With PBEsol on HSE06 geometries, we obtain for silicon-site palladium (Pd_Si) in 4H-SiC in P6₃mc (4H, q = 0, S = 1, Si(h) site, approx. Cs symmetry) (remark: the ground state is unsure) a net spin on all the C atoms of 1.18 electrons, a net spin on all the Pd atoms of 0.55 electrons and a net spin on all the Si atoms of 0.28 electrons. With HSE, we obtain for the chlorine-carbon pair (Cl_O–C_O) in beta-Ga₂O₃ (charge state 0, total spin 1/2, on two O sites coordinated by 3 and 4 Ga atoms at average distances of 1.91 and 2.01 Å respectively, approximate point group Cs) (remark: this charge is never the stable one) a net spin on all the C atoms of 0.67 electrons, a net spin on all the Cl atoms of 0.01 electrons, a net spin on all the Ga atoms of 0.11 electrons and a net spin on all the O atoms of 0.21 electrons.